Computed values

(0001)-oriented trigonal Nb4Pt2N3 surface [#164], slab: large; RPBE; RPBE adsorption energy of H 0.12 eV; *OH adsorption energy ΔE from RPBE 0.79 eV; DFT-RPBE adsorption energy of atomic hydrogen minus that of OH -0.67 eV
(130)-oriented orthorhombic Ti3SiO surface [#63]; RPBE; RPBE adsorption energy of H -1.10 eV
(100)-oriented tetragonal Mn9Ge surface [#83], slab: large; RPBE (remark: relaxed again to a volume 10% smaller than its try's); RPBE adsorption energy of H -0.47 eV; RPBE adsorption energy of N -1.57 eV; DFT-RPBE ΔΔE_ads(H − N) 1.09 eV
(10-10)-oriented hexagonal MoCuSBr surface [#176], slab: large; RPBE (remark: relaxed again to a volume 10% larger than its try's); RPBE adsorption energy of H 0.05 eV
(10-1)-oriented monoclinic SnRh2As surface [#4]; RPBE (remark: relaxed again to a c axis 8% longer than its try's); RPBE adsorption energy of H 0.01 eV
(010)-oriented monoclinic Nb5SbSe3 surface [#8]; RPBE; RPBE adsorption energy of H -0.91 eV
(010)-oriented triclinic Mo2Nb3IrTe8 surface [#1]; RPBE (remark: relaxed again to a volume 8% larger than its try's); RPBE adsorption energy of H -0.22 eV; RPBE adsorption energy of S -0.14 eV; DFT-RPBE ΔΔE_ads(H − S) -0.08 eV
(110)-oriented tetragonal TiMn2N3 surface [#139], slab: large; RPBE; RPBE adsorption energy of H 0.24 eV
(0001)-oriented hexagonal Zr6In2As3S6 surface [#176], slab: large; RPBE; RPBE adsorption energy of H 0.72 eV
(001)-oriented tetragonal Mn5GeB2 surface [#140], slab: large; RPBE; RPBE adsorption energy of H -0.41 eV; RPBE adsorption energy of N -1.38 eV; DFT-RPBE ΔΔE_ads(H − N) 0.98 eV
(001)-oriented triclinic Bi15Ni26S16 surface [#1]; RPBE (remark: relaxed again to a volume 9% larger than its try's); RPBE adsorption energy of H -0.22 eV
(001)-oriented tetragonal PbNi surface [#129]; RPBE; RPBE adsorption energy of H -0.10 eV